DFT results

HISS gives Si-site Pd in α-quartz SiO2 (spin-polarized, total moment 1 μB at charge state +1 and 2 μB at charge state 0) (remark: the spin is unsure; a lower state was found; from an extrapolated curve; such barriers missed their lab check, and real ones can be far lower) a classical capture barrier from the configuration-coordinate curves (hole capture at charge 0) of 0.02 eV.
ωB97M-V/SMD//B3LYP-D4 with no outer waters gives [VO2(H2PO4)(OH)]⁻ in aqueous solution (tetrahedral, singlet, ligand bound by 1 phosphoryl O, protonated at phosphoryl O ×2; ligand, in any protonation state: phosphate) an intrinsic atomic orbital charge on V of 1.44 e, an intrinsic atomic orbital charge on the H2PO4 ligand of -0.65 e, a mean intrinsic atomic orbital charge per oxo ligand of -0.69 e, an intrinsic atomic orbital charge on the hydroxide ligand of -0.41 e and an intrinsic atomic orbital charge on the most positive H of 0.440 e.
detailed balance with unit sticking on rev-vdW-DF2 gives adsorbed NO on Si-terminated Mo5Si3(110) (remark: this method missed its lab check on binding energies) a log10 of the desorption rate constant in s⁻¹ (200 °C) of -12.4, a log10 of the desorption rate constant in s⁻¹ (300 °C) of -7.2 and a log10 of the desorption rate constant in s⁻¹ (400 °C) of -3.6.
HSE06 on r2SCAN geometries predicts that an In atom (neighbours O at 2.07, 2.07, 2.13, 2.18 and 2.25 Å; nearest metal Ga at 2.92 Å; 4.97 Å from the defect) at an O vacancy (charge +1; the missing O was bonded to 1 In and 2 Zn; nearest metals Zn at 2.0 Å, In at 2.2 Å, Zn at 2.9 Å, Ga at 3.1 Å and Ga at 3.3 Å) in a-InGaZnO4 at a low density of 5.24 g/cm³ (remark: not checked against measurements; a learned potential made the glass; it may ionize in a larger cell; this method's Ga and In couplings were 30 to 70% too small in two measured radicals; the isotropic part lacks core polarization; this form is never the stable one in HSE06) has an isotropic ¹¹⁵In hyperfine coupling of 244 MHz, a principal ¹¹⁵In hyperfine value (smallest in size) of 241 MHz, a principal ¹¹⁵In hyperfine value (middle in size) of 241 MHz and a principal ¹¹⁵In hyperfine value (largest in size) of 249 MHz.
B3LYP-D4/C-PCM with no outer waters gives [Si(H3SiO4)(OH)3] in aqueous solution (tetrahedral, singlet, ligand bound by 1 O, protonated at O ×3; ligand, in any protonation state: silicate) a highest harmonic wavenumber of 3816 cm-1.
r2SCAN predicts that an O atom (bonded to 2 Ga and 1 Zn; 3.58 Å from the defect) at an O vacancy holding one H (charge +1; as H on metal; the missing O was bonded to 2 Ga and 1 Zn; nearest metals Ga at 1.8 Å, Ga at 2.1 Å, Ga at 3.2 Å, Zn at 3.4 Å and Zn at 3.4 Å) in amorphous phase of In-Ga-Zn-O with 1:1:2 cation stoichiometry (remark: not checked against measurements; a learned potential made the glass; includes a lasting rearrangement of the glass; without the cell's charged background, about 0.2 eV higher per unit of positive charge; with the core hole its sign may differ) has an initial-state O 1s binding-energy shift (relative to its element's mean in the defect-free film) of 0.24 eV and an initial-state O 1s binding-energy shift (relative to the same atom without the defect) of -0.02 eV.
r2SCAN+rVV10 gives a slab model of the orthorhombic Pca21 HfO2 (001) surface (free-standing, 6 cation layers) (polar axis c, 1×2 cell, with 2 × (OH⁻ added on the positive face and H⁺ added on the negative face), doped with 1 N for O and 1 F for O per 52 Å² cell, dopants in the outermost cation layer at the polarization's positive face) (remark: not checked against measurements; includes a lasting rearrangement of the host) a shortest distance from F to N of 5.29 Å and a mean change in the bond vectors far from the dopants of 0.02 Å.
HSE06 predicts that LiCaSn (P-6m2, No. 187) (r2SCAN-relaxed structure) has a product ρλ of resistivity and mean free path (constant mean free path, along a) of 31.4 ×10⁻¹⁶ Ω m², a product ρλ of resistivity and mean free path (constant mean free path, along c) of 45.2 ×10⁻¹⁶ Ω m² and a product ρλ of resistivity and mean free path (constant mean free path, from the conductivity's mean over directions) of 34.9 ×10⁻¹⁶ Ω m².
PBEsol predicts that Co segregated at the Σ9 (221)[1-10] symmetric tilt grain boundary in fcc Cu (0.77 nm² per solute atom) (remark: the same calculation in r2SCAN missed its lab check) has a segregation energy from a substitutional site in bulk Cu (negative if bound) (most stable site) of 0.00 eV.
PBEsol on HSE06 geometries gives an interstitial F atom neighboring an interstitial H atom in baddeleyite (ZrO2) (charge -1, spin 1/2, about C1 symmetry, nucleus: O with 4 Zr at 2.15 to 2.28 Å, 2.17 Å from the atom with the most spin) (remark: this charge is never the stable one) an isotropic ¹⁷O hyperfine coupling a of 1.69 MHz, an axial ¹⁷O hyperfine coupling b (A∥ = a + 2b) of -5.24 MHz, a quadrupole coupling eQVzz/h of ¹⁷O of 0.37 MHz and a net spin on the atom (in its Voronoi cell) of 0.060 electrons.
ωB97M-V//ωB97X-D3(BJ) predicts that the gas-phase dissociation Zn(OiPr)2⁺ → Zn(OiPr)⁺ + OiPr (remark: not checked against measurements) has a dissociation energy at 0 K of 2.68 eV.
rev-vdW-DF2 gives O adsorbed on Si-terminated NbSi2(10-12) (lowest-energy site at a coverage of 1.0 O/nm²) (remark: this method missed its lab check on pure metals) an adsorption energy (O taken from gaseous H2O minus H2, negative if exothermic) of -1.55 eV.
a collision-limit estimate on CCSD(T)//PBE0-D3(BJ) gives the gas-phase reaction [In(SiH3)3]2 → 2 In(SiH3)3 (remark: not checked against measurements) a log10 of an upper bound on the high-pressure rate constant in s⁻¹ (200 °C) of 11.3 and a log10 of an upper bound on the high-pressure rate constant in s⁻¹ (300 °C) of 12.6.
rev-vdW-DF2 gives the reaction Ir(hfac)(CO)2* + O* → Ir(CF3C(O)CC(CF3)O)(CO)2* + OH* on Ir(111) (hfac: hexafluoroacetylacetonate) (remark: this method missed its lab check) an activation barrier from the separately adsorbed reactants of 1.55 eV.
optB88-vdW//rev-vdW-DF2 predicts that H atom transfer from adsorbed CH3CHCHC to the Al-terminated RuAl(100) surface, leaving CH2CHCHC* (remark: the same calculation in rev-vdW-DF2 missed its lab check; the barrier may be too low, as DFT didn't follow the whole path) has an activation barrier from the adsorbed reactant of 1.26 eV.
rev-vdW-DF2 predicts that an ordered monolayer of the thiol C18H38S (R-SH → RS* + H*, R = octadecyl, H* on a surface anion) on clean GaN(10-10) (molecular coverage 4.06 nm⁻², 2 per periodic cell) (remark: this kind of calculation missed its lab check) has a monolayer thickness (from the uncoated surface's top atom to the molecules', not counting H) of 18.1 Å.
optB88-vdW//rev-vdW-DF2 gives atomic Si adsorbed on Si-terminated ZrSi2(021) (axes c < a < b) (remark: the same calculation in rev-vdW-DF2 missed its lab check) a formation energy (against SiH4(g) and H2(g)) of -0.34 eV.
rev-vdW-DF2 gives the surface reaction cyclo[C(CH2CH3)(SiH2)CHCHCHCH](ads) → EtCp(ads) + SiH2(ads) on Ni-terminated δ-Ni2Si(100) (b < a < c setting) (remark: not checked against measurements) a reaction energy (each species adsorbed separately) of -0.06 eV.
r2SCAN+rVV10//rev-vdW-DF2 gives the reaction RuCl* + H* → Ru* + HCl* on Ru/Si-terminated CsCl-type RuSi(110) (remark: the same calculation in rev-vdW-DF2 missed its lab check) an activation barrier from the separately adsorbed reactants of 1.48 eV.
r2SCAN+rVV10 predicts that the α-PbO2 form of TiO2 co-doped on the Ti sublattice with 3 Ga and 3 Ta per 8 formula units (P1, one SQS, σij = 0) (remark: not checked against measurements; the α-PbO2-type cell's phonons weren't tested) has a shortest lattice constant of 4.616 Å, a middle lattice constant of 4.937 Å, a longest lattice constant of 5.550 Å, a volume per formula unit of 31.62 Å³ and a largest displacement from an ideal site of 0.23 Å.
r2SCAN+rVV10 on rescaled rev-vdW-DF2 geometries gives Ti in place of one Pt atom 4.0 Å below the Si-terminated PtSi(011) surface (axes b < a < c) (remark: the same calculation in rev-vdW-DF2 missed its lab check on pure metals) a substitution energy (Ti taken from solid Ti, Pt returned to solid Pt) of 0.32 eV.
transition-state theory on ωB97M(2)//PBE0-D3(BJ) gives the gas-phase reaction W(O)HCl3 → WOCl2 + HCl (remark: not checked against measurements; the products need a change of spin) a log10 of the high-pressure rate constant in s⁻¹ (200 °C) of -5.0, a log10 of the high-pressure rate constant in s⁻¹ (300 °C) of -1.6 and a log10 of the high-pressure rate constant in s⁻¹ (400 °C) of 0.8.
transition-state theory on optB88-vdW//r2SCAN+rVV10 predicts that HfCl4 adsorbed on a full inhibitor layer of HCOOH (bound by HCOOH → CHO2* + ½ H2; 7.6 per nm²) on clean ruthenium (0001) surface (in-plane cell area 1.57 nm²) (remark: not checked against measurements; with estimated vibrations) has a Arrhenius activation energy of molecular desorption (250 °C) of 0.80 eV, a log10 of the rate constant of molecular desorption in s⁻¹ (150 °C) of 8.1, a log10 of the rate constant of molecular desorption in s⁻¹ (250 °C) of 9.9 and a log10 of the rate constant of molecular desorption in s⁻¹ (350 °C) of 11.1.
r2SCAN-D4/SMD//B3LYP-D4 gives the scission of the Ga-N bond in [Ga(OH)3-NH2]⁻ (a model cluster for GaN in alkaline media) by OH⁻ in aqueous solution (extra explicit H2O: 3, etchant: 1 mol/L, reaction type: hydrolysis) (remark: this method missed its lab check; continuum solvation is poor at so high a charge; includes the metal's uptake of water; the metal may hold too few waters) a Gibbs energy of the reactant complex relative to the separated reactants (25 °C) of -1.2 kJ/mol, a Gibbs energy of the transition state relative to the separated reactants (Ga-N breaks, 25 °C) of 7.9 kJ/mol and a Gibbs energy of the product complex relative to the separated reactants (25 °C) of -10.8 kJ/mol.